DFT results

Within HSE06 hybrid DFT, interstitial Os in diamond cubic Si in Fd-3m (charge -1, spin 1/2, about D2d symmetry, nucleus: Si with 4 Si at 2.35 to 2.36 Å, 5.95 Å from the atom with the most spin, mean of 4 alike) (remark: the isotropic part lacks core polarization) is found to have a weakest principal silicon-29 hyperfine coupling of 3.21 MHz, an intermediate-magnitude principal value of the ²⁹Si hyperfine tensor of 3.66 MHz and a largest-magnitude principal value of the ²⁹Si hyperfine tensor of 4.04 MHz.
Within HSE06 hybrid DFT, the C_{Si}–O_{i} center in alpha-quartz SiO2 in No. 154 (charge -1, spin 1/2, about C1 symmetry, nucleus: Si with 5 O at 1.64 to 1.84 Å, 1.64 Å from the atom with the most spin) (remark: this charge is never the stable one; the isotropic part lacks core polarization) is found to have a weakest principal silicon-29 hyperfine coupling of 45.0 MHz, an intermediate-magnitude principal value of the ²⁹Si hyperfine tensor of 48.0 MHz and a largest-magnitude principal value of the ²⁹Si hyperfine tensor of 48.6 MHz.
Within HSE06 hybrid DFT, a vacancy of O next to interstitial H in Si2N2O in Cmc21 (charge -2, spin 1/2, about C1 symmetry, nucleus: Si with 1 H at 1.56 Å, 3 N at 1.89 to 2.03 Å and 1 Si at 2.29 Å, with the most spin) (remark: the isotropic part lacks core polarization) is found to have a weakest principal silicon-29 hyperfine coupling of -56.0 MHz, an intermediate-magnitude principal value of the ²⁹Si hyperfine tensor of -58.4 MHz and a largest-magnitude principal value of the ²⁹Si hyperfine tensor of -135 MHz.
The point defect Fe_{Si} in β-Si3N4 in No. 176 (charge 0, spin 2, about Cs symmetry, nucleus: Si with 4 N at 1.71 to 1.74 Å, 3.08 Å from the atom with the most spin, mean of 6 alike) was studied in HSE06 hybrid DFT (remark: the ground state is unsure; the isotropic part lacks core polarization), where its weakest principal silicon-29 hyperfine coupling equals -2.71 MHz, its intermediate-magnitude principal value of the ²⁹Si hyperfine tensor equals -3.16 MHz and its largest-magnitude principal value of the ²⁹Si hyperfine tensor equals -4.92 MHz.
The point defect F_{O} in HfSiO4 in No. 141 (charge 0, spin 1/2, about Cs symmetry, nucleus: Si with 3 O at 1.61 to 1.62 Å and 1 Si at 2.66 Å, with the most spin) was studied in HSE06 hybrid DFT (remark: this charge is never the stable one; the isotropic part lacks core polarization), where its weakest principal silicon-29 hyperfine coupling equals -752 MHz, its intermediate-magnitude principal value of the ²⁹Si hyperfine tensor equals -753 MHz and its largest-magnitude principal value of the ²⁹Si hyperfine tensor equals -900 MHz.
The point defect Cr_{Si} in 4H-SiC (4H polytype, charge -1, spin 3/2, on the quasi-cubic site of Si, about Cs symmetry, nucleus: Si with 4 C at 1.86 to 1.91 Å, 3.13 Å from the atom with the most spin) was studied in HSE06 hybrid DFT (remark: the isotropic part lacks core polarization), where its weakest principal silicon-29 hyperfine coupling equals -12.6 MHz, its intermediate-magnitude principal value of the ²⁹Si hyperfine tensor equals -13.0 MHz and its largest-magnitude principal value of the ²⁹Si hyperfine tensor equals -15.3 MHz.
Within HSE06 hybrid DFT, the Vac_{Si}–H_{i} center in zinc-blende SiGe (an ordered alloy, charge -2, spin 1/2, about Cs symmetry, nucleus: Si with 4 Ge at 2.41 to 2.47 Å, 2.47 Å from the atom with the most spin, mean of 2 alike) (remark: the isotropic part lacks core polarization) is found to have a weakest principal silicon-29 hyperfine coupling of -47.0 MHz, an intermediate-magnitude principal value of the ²⁹Si hyperfine tensor of -49.1 MHz and a largest-magnitude principal value of the ²⁹Si hyperfine tensor of -69.5 MHz.